Calculated properties

When Mg₂CaP₂ (space group P3̄m1, No. 164) is calculated with r²SCAN+rVV10, the ρ_calc is 2.35 g/cc, the energy relative to competing phases is -114 meV/atom and the cohesive energy (E_coh) is 3.74 eV atom⁻¹.
We ran HSE06 on CrIn₃Bi₁₂O₂₈ (space group P1, No. 1) and found that its computed Eg is 0.99 eV.